| Compound | Case | Theory | Remark | ⟨σ_ion v⟩ for Maxwellian electrons at kT_e = 2 eV [m³/s] | ⟨σ_ion v⟩ for Maxwellian electrons at kT_e = 3 eV [m³/s] | ⟨σ_ion v⟩ for Maxwellian electrons at kT_e = 5 eV [m³/s] | ⟨σ_ion v⟩ for Maxwellian electrons at kT_e = 10 eV [m³/s] |
|---|---|---|---|---|---|---|---|
| gaseous InOI | name: iodooxoindium | binary-encounter-Bethe (BEB) theory on Hartree-Fock orbitals with an ωB97M-V threshold | not checked against measurements | 4.8e-16 | 3.4e-15 | 1.9e-14 | 8.5e-14 |
| gaseous Ru(OAc) | name: (acetato)ruthenium | binary-encounter-Bethe (BEB) theory on Hartree-Fock orbitals with an ωB97M-V threshold | not checked against measurements; Hartree-Fock's electronic state may differ from DFT's | 4.8e-16 | 3.2e-15 | 1.9e-14 | 9.1e-14 |